First-principles data

We ran r2SCAN+rVV10 on monoclinic Bi8K2Se13 (space group No. 12) (evaluated at temperature T = 300 K) and found that its median speed of heat-carrying phonons along the highest-κ direction is 1.2 km s⁻¹ and its median phonon lifetime (heat-carrying modes, κ_max direction) is 12 ps.

When tetragonal praseodymium oxytelluride (space group No. 139) (evaluated at temperature T = 300 K) is calculated with DFT-r2SCAN, the median group velocity v_g of the heat carriers in the most thermally resistive direction is 1.8 km s⁻¹ and the median heat-carrier lifetime in the least thermally conductive direction is 17 ps.

When monoclinic CrAgO2F2 (space group No. 11) (evaluated at temperature T = 300 K) is calculated with r2SCAN+U, the median speed of heat-carrying phonons along the highest-κ direction is 2.0 km s⁻¹ and the median phonon lifetime (heat-carrying modes, κ_max direction) is 0.82 ps.

We ran r2SCAN+rVV10 on monoclinic PtSeS (space group No. 11) (evaluated at temperature T = 600 K) and found that its median group velocity v_g of the heat carriers in the most thermally resistive direction is 0.64 km s⁻¹ and its median heat-carrier lifetime in the least thermally conductive direction is 22 ps.